First-principles data

At the DFT (r2SCAN) level, Hf2Ni8AsP3 (Amm2, No. 38) shows an enthalpy of formation of -0.74 eV/atom.
At the PBE+D3(BJ) level, a two-dimensional crystal of BiSbSe2Te (R3m, No. 160) (2 layers thick) shows a mean NN distance of 2.903 Å, a geometric thickness (center to center of the outermost atoms) of 16.87 Å and an average layer-to-layer distance of 9.647 Å.
At the PBE+D3(BJ) level, a sheet of Bi4SeTe5 (Pm) (1 layer) shows an enthalpy of formation of -0.16 eV/atom.
At the r2SCAN+D3(BJ)-ATM level, Au incorporated on the Pd sublattice (AuPd) in palladium diarsenide (C2/c, No. 15) (1/18 substitution) shows a calculated largest gap near EF of 0.483 eV and a calculated energy gap between occupied and unoccupied states of 0.000 eV.
According to DFT (PBE), WC-type niobium nitride has an enthalpy of formation of -1.17 eV/atom. Experiment gives NbN (hexagonal) a formation enthalpy of -56.8 kcal/mol.
According to DFT (PBE), neutral antisite Al on the In sublattice (AlIn) (site 1 of 2) in In2GaAlN4 (indium gallium aluminum nitride) (I-4, No. 82) (relative to the pure elements, supercell of 32 atoms) (remark: doubtful: it includes the strain energy of another functional's geometry) has a formation energy of -2.91 eV.
According to DFT (PBE), MnCoAl2 intermetallic (P4/mmm, No. 123) has a magnetization M of 0.54 Bohr magnetons per atom.
At the DFT (PBEsol) level, Ba2CaF6 (barium calcium fluoride) (P-3m1, No. 164) shows a modulus of rigidity (Hill average) of 24.36 GPa, an E_VRH of 65.04 GPa, an elastic tensor component C11 of 90.98 GPa, an elastic tensor component C12 of 54.60 GPa and an elastic tensor component C13 of 48.65 GPa.
At the MACE-MPA-0 (machine-learned potential) level, a (100)-oriented surface of RbHg2 intermetallic (Imma, No. 74) (slab thickness = 5.3 Å) shows a surface energy σ of 0.18 J m⁻².
According to DFT (PBEsol), the GeSi3 (100) surface (Fmm2, No. 42) (9.7-Å-thick slab passivated with hydrogen) has a slab thickness between the outermost non-H nuclei of 7.777 Å and a minimum interatomic distance excluding H atoms of 2.337 Å.
At the PET-OMat-S (machine-learned potential) level, CoNiGeSi (P21, No. 4) shows an atomic volume of 12.0 Å^3/atom.
At the PET-OMAD-S (machine-learned potential) level, a (11-20)-oriented surface of MgSnAs2 (magnesium tin arsenide) (R3m, No. 160) (slab thickness = 6.5 Å) shows a surface energy σ of 0.55 J m⁻².